{"formula": "otherwise hydrogen-covered silicon (001)-(2×1) surface", "case": "reaction GeH2* → Ge* + H2(g) (elimination from an adsorbed fragment; the group's H leaves with one of its own H atoms) bridging the two atoms of one dimer (Si and Si), 2.36 nm² supercell", "xc": "HSE06-D3(BJ)//r2SCAN+rVV10", "remark": "not checked against measurements", "ΔE to the non-interacting products (reaction energy) [eV]": 1.01}
{"formula": "the gas-phase dissociation CF2I⁻ → CF2 + I⁻", "xc": "ωB97M-V//ωB97X-D3(BJ)", "remark": "not checked against measurements", "dissociation energy D_0 [eV]": 0.25}
{"formula": "polar orthorhombic (Pca21) ZrO2 with Gd on 6.25% of the cation sites and compensating vacancies on 1.56% of the O sites", "case": "no applied stress, one quasirandom Zr30Gd2O63 supercell, single-domain homogeneous reversal, Pbcm-mediated, O crossing from one side of the cation planes to the other", "xc": "r2SCAN+rVV10", "remark": "4f levels left out", "V‡ per cation site [Å^3]": 33.57, "computed bandgap energy (at the transition state) [eV]": 3.53}
{"formula": "N2/H/Si0.5Ge0.5(100)-(2×1) with 1 ML H, i.e. one H per surface dimer atom", "case": "coverage 0.82 × 10¹⁴ cm⁻², molecular state", "xc": "HSE06-D3//r2SCAN+rVV10", "remark": "not checked against measurements; one random arrangement of the alloy", "adsorption energy (negative if bound) [eV]": -0.15}